We ran r²SCAN + harmonic transition-state theory on a near-interface Ga dangling bond with three As back-bonds at HfO2/GaAs(110) (1.0 Å into the GaAs from interface 2, the lower (110) face of GaAs against HfO2, total charge 0, reaction: Ga• + HCl → Ga-Cl + H) (remark: one path at one site in one model; the released atom ends up bonded, not free; only H's modes are counted; no tunnelling; not checked against measurements) and found that its kH/kD for the forward reaction at 125 °C is 3.4, its kH/kD for the forward reaction at 400 °C is 2.2, its ratio of reverse rate constants for H and D, kr(H)/kr(D), at 125 °C is 2.0 and its ratio of reverse rate constants for H and D, kr(H)/kr(D), at 400 °C is 1.6.

When a regular Al-O bond near the interface of amorphous Al2O3 on SnO(001) (0.4 Å into the amorphous Al2O3 from interface 1, total charge 0, reaction: Al-O + H2 → Al-H + H-O) is calculated with r²SCAN+rVV10 + harmonic transition-state theory (remark: one path at one site in one model; an end point may not be fully relaxed; may include a change elsewhere in the stack; only H's modes are counted, with one too many at the saddle; no tunnelling; not checked against measurements), the kH/kD for the forward reaction at 125 °C is 1.4 and the kH/kD for the forward reaction at 400 °C is 1.2.

We ran r²SCAN + harmonic transition-state theory on a regular Si-Si bond site in the near-interface region of SiO2 on (001)-oriented Si0.75Ge0.25 pseudomorphically strained to Si (1.6 Å into the Si0.75Ge0.25 from interface 1, total charge 0, reaction: Si-Si + H2S → Si-SH + H-Si) (remark: one path at one site in one model; an end point may not be fully relaxed; more than one step, with one saddle converged; the reactants have a lower arrangement; only H's modes are counted, with one too many at the saddle; no tunnelling; not checked against measurements) and found that its kH/kD for the forward reaction at 125 °C is 1.3 and its kH/kD for the forward reaction at 400 °C is 1.2.

We ran r²SCAN + harmonic transition-state theory on a regular As-As bond near the Al2O3/As-terminated In0.5Ga0.5As(001) interface (1.2 Å into the In0.5Ga0.5As from interface 1, the upper As-terminated (001) face of In0.5Ga0.5As against Al2O3, total charge 0, reaction: among the atoms of As-As + HCl, a step that breaks As-As and As-H and forms As-As and As-H) (remark: one path at one site in one model; a more direct path may be much lower; only H's modes are counted, with one too many at the saddle; no tunnelling; not checked against measurements) and found that its kH/kD for the forward reaction at 125 °C is 2.0, its kH/kD for the forward reaction at 400 °C is 1.4, its ratio of reverse rate constants for H and D, kr(H)/kr(D), at 125 °C is 2.0 and its ratio of reverse rate constants for H and D, kr(H)/kr(D), at 400 °C is 1.4.

When Si• with Ge, O and Si back bonds near the interface of HfO2/SiO2 on Si0.75Ge0.25(001) coherently strained to Si (0.6 Å into the Si0.75Ge0.25 from interface 1, the upper (001) face of Si0.75Ge0.25 against SiO2, total charge 0, reaction: Si• + H2O → Si-OH + H) is calculated with r²SCAN + harmonic transition-state theory (remark: one path at one site in one model; the released atom ends up bonded, not free; an end point may not be fully relaxed; the path dips below its start; only H's modes are counted; no tunnelling; not checked against measurements), the kH/kD for the forward reaction at 125 °C is 6.5 and the kH/kD for the forward reaction at 400 °C is 3.1.

When a near-interface V_O at Ge(001)/GeO2, interface model 2 (1.5 Å into the Ge from interface 1, total charge 0, reaction: Ge-Ge + H2O → Ge-OH + H-Ge) is calculated with r²SCAN + harmonic transition-state theory (remark: one path at one site in one model; only H's modes are counted; no tunnelling; not checked against measurements), the kH/kD for the forward reaction at 125 °C is 5.6 and the kH/kD for the forward reaction at 400 °C is 2.9.

We ran r²SCAN + harmonic transition-state theory on oxygen vacancy (V_O) close to the interface between amorphous HfO2 and amorphous SiO2 (2.9 Å into the amorphous HfO2 from interface 2, total charge +1, reaction: H in the O vacancy → the vacancy + H on a nearby anion) (remark: one path at one site in one model; only H's modes are counted, with one too many at the saddle; no tunnelling; not checked against measurements) and found that its kH/kD for the forward reaction at 125 °C is 0.8 and its kH/kD for the forward reaction at 400 °C is 0.9.

We ran r²SCAN+rVV10 + harmonic transition-state theory on V_O near the a-SiO2/1L-MoS2 interface (4.5 Å into the amorphous SiO2 from interface 1, total charge 0, reaction: Si-Si + H2 → Si-H + H-Si) (remark: one path at one site in one model; may include a change elsewhere in the stack; only H's modes are counted; no tunnelling; not checked against measurements) and found that its kH/kD for the forward reaction at 125 °C is 1.7, its kH/kD for the forward reaction at 400 °C is 1.9, its ratio of reverse rate constants for H and D, kr(H)/kr(D), at 125 °C is 2.9 and its ratio of reverse rate constants for H and D, kr(H)/kr(D), at 400 °C is 2.0.